formula  symmetry  functional  result
MgPd3Ga2  P4/mmm  r2SCAN meta-GGA  nearest neighbours (Pd–Ga) 2.60 Å; nearest neighbours (Mg–Pd) 2.80 Å
Ir1 La2 O5  I4/m  r2SCAN meta-GGA  nearest neighbours (Ir–O) 1.92 Å; nearest neighbours (La–O) 2.40 Å